Formula; Symmetry; System; Functional; Result
spinel Co3S4; -; (110) plane strained biaxially by +1.5%, remaining dimensions unchanged; PET-MAD-S 1.6 (machine-learned potential); "strain energy 5.861 meV atom⁻¹; mean in-plane stress σ∥ (positive = tensile) 4.196 GPa"
Co2SiO4; Fd-3m; -3% biaxial strain in the (001) plane; SevenNet-l3i5 (machine-learned potential); "strain energy 6.453 meV atom⁻¹; mean in-plane stress σ∥ (positive = tensile) -5.966 GPa"
Bi4PO4Cl; C2/m; -3% biaxial strain in the (001) plane; PBE; "strain energy 14.92 meV atom⁻¹; mean in-plane stress σ∥ (positive = tensile) -4.054 GPa"
ordered Mg0.5Zn0.5O; R-3m, rhombohedral; -2% [0001] uniaxial strain; PBEsol+D3; "strain energy 3.413 meV atom⁻¹; longitudinal stress in uniaxial tension (+) or compression (−) -5.716 GPa"
ordered In0.5Ga0.5As0.5Sb0.5; R3m, rhombohedral; +3% equibiaxial strain in (10-10); MACE-MPA-0 (machine-learned potential); "strain energy 12.95 meV atom⁻¹; mean in-plane stress σ∥ (positive = tensile) 2.260 GPa"
HfSnS2Se2; Pm, monoclinic; +0.8% equibiaxial strain in (100); vdW-DF; "strain energy 1.083 meV atom⁻¹; mean in-plane stress σ∥ (positive = tensile) 0.748 GPa"
ordered W0.25Mo0.75S2; Pmm2, orthorhombic; +2.4% equibiaxial strain in (001); PET-OMat-S+D3(BJ) (machine-learned potential); "strain energy 8.015 meV atom⁻¹; mean in-plane stress σ∥ (positive = tensile) 2.846 GPa"
CuGaSSe; Cc, monoclinic; +2.4% equibiaxial strain in (100); PBE; "strain energy 9.652 meV atom⁻¹; mean in-plane stress σ∥ (positive = tensile) 3.024 GPa"
CaF2-type NiSi2; -; ε = -3% along [001], all other strain components zero; GFN1-xTB (tight binding); "strain energy 4.117 meV atom⁻¹; longitudinal stress in uniaxial tension (+) or compression (−) -3.382 GPa"
Cs2PtC2; P-3m1, trigonal; (10-10) plane strained biaxially by -2.25%, remaining dimensions unchanged; PBE; "strain energy 16.57 meV atom⁻¹; mean in-plane stress σ∥ (positive = tensile) -4.013 GPa"
Ga2PSb; R3m; -1% biaxial strain in the (0001) plane; PET-MAD-S 1.6 (machine-learned potential); "strain energy 1.966 meV atom⁻¹; mean in-plane stress σ∥ (positive = tensile) -1.317 GPa"
palmierite-type Sr3V2O8; -; +1.2% [0001] uniaxial strain; MACE-MPA-0 (machine-learned potential); "strain energy 0.901 meV atom⁻¹; longitudinal stress in uniaxial tension (+) or compression (−) 1.625 GPa"